Calculated properties

Crystal; Symmetry; System; Method; Remark; Result
CuHg2GaSe4; No. 82; +2.25% shear strain between [110] and [001]; PBEsol; without LO-TO splitting; top zone-centre optical mode 239 cm⁻¹
MgHgZn2Te4; P3m1; -; r2SCAN; -; reciprocal of the direction-averaged inverse hole effective mass 0.245 m₀